DFT results

transition-state theory on rev-vdW-DF2//r²SCAN+rVV10 predicts that the reaction RuO4 → RuO3* + O* at a full inhibitor layer of 1-hexyne (bound by BuCCH → C6H9* + ½ H2; 5.6 per nm²), less one molecule per cell, on clean (100) surface of TiN (1.78 nm² cell, gas at 10 Pa) (remark: not checked against measurements; a surface atom is drawn up, over an unknown barrier; from a constrained structure, not a true saddle; its electronic state is in doubt; other bonds change too; the adsorbed precursor is ionized, so this holds only at about one per cell; the inhibitors move aside, over an unknown barrier; the top may be a constrained point on the way into the layer; the top of the way in, as none of the reaction's own was located; with estimated vibrations) has a log10 of the net rate per site in s⁻¹, ignoring competing reactions (150 °C) of 4.1, a log10 of the net rate per site in s⁻¹, ignoring competing reactions (250 °C) of 3.7 and a log10 of the net rate per site in s⁻¹, ignoring competing reactions (350 °C) of 3.3.

transition-state theory on r²SCAN+rVV10 predicts that the reaction O-H* + HfCl4 → O-HfCl3* + HCl at a full inhibitor layer of 1,2,4-triazole (bound by triazole + OH* → C2H2N3* + H2O; 4.2 per nm²) on amorphous HfO2 with 6.7 OH/nm² (1.19 nm² cell, gas at 10 Pa) (remark: not checked against measurements; from a constrained structure, not a true saddle; one patch of a glass that a learned potential made; with estimated vibrations) has a log10 of the net rate per site in s⁻¹, ignoring competing reactions (150 °C) of -19.5, a log10 of the net rate per site in s⁻¹, ignoring competing reactions (250 °C) of -14.1 and a log10 of the net rate per site in s⁻¹, ignoring competing reactions (350 °C) of -12.0.